Calculations on tetragonal Sc2ZrCuO (P4/mmm) with r²SCAN yield a Sc 3d partial density of states at the Fermi level per eV per Sc atom of 0.56, a Zr 4d partial density of states at the Fermi level per eV per Zr atom of 0.72, a Cu 3d partial density of states at the Fermi level per eV per Cu atom of 0.17 and an O 2p partial density of states at the Fermi level per eV per O atom of 0.022.
With r²SCAN, we obtain for monoclinic Ag4AlF7 (C2/m) (remark: elastically unstable) a C11 of 64.0 GPa, a C12 of 62.0 GPa, a C13 of 45.7 GPa, a C22 of 144 GPa, a C23 of 68.2 GPa and a C33 of 64.8 GPa.